{"formula": "RuTe2", "sg": "Pa-3", "xc": "r2SCAN+rVV10", "bulk modulus B [GPa]": 126}
{"formula": "UFeB₄", "sg": "Pbam, #55", "xc": "r2SCAN+rVV10", "bulk modulus B [GPa]": 231}
{"formula": "SrPbO₂", "sg": "C2/c, #15", "xc": "r2SCAN", "bulk modulus B [GPa]": 65}
{"formula": "Li₅ScO₄", "sg": "Pbca, #61", "xc": "r2SCAN", "bulk modulus B [GPa]": 70}
{"formula": "K₂CdSnTe₄", "sg": "I4̄2m, #121", "xc": "r2SCAN", "bulk modulus B [GPa]": 18}
{"formula": "Cs₅P₂I₂", "sg": "Cmce, #64", "xc": "r2SCAN+rVV10", "bulk modulus B [GPa]": 13}
{"formula": "ZrNb₃Al₂C₂", "sg": "Cm, #8", "xc": "r2SCAN", "bulk modulus B [GPa]": 171}
{"formula": "Ba₂Sb₂S₅", "sg": "Pca2₁, #29", "xc": "r2SCAN+rVV10", "bulk modulus B [GPa]": 31}
{"formula": "ScV₂O₆", "sg": "C2/m, #12", "xc": "r2SCAN+U", "bulk modulus B [GPa]": 140}
{"formula": "LaZn₃As₃", "sg": "Pnma, #62", "xc": "r2SCAN", "bulk modulus B [GPa]": 70}
{"formula": "ScPdSn", "sg": "P-62c", "xc": "r2SCAN", "bulk modulus B [GPa]": 114}
{"formula": "Zr₂₆NbP₂₇", "sg": "Fm3̄m, #225", "xc": "r2SCAN", "bulk modulus B [GPa]": 142}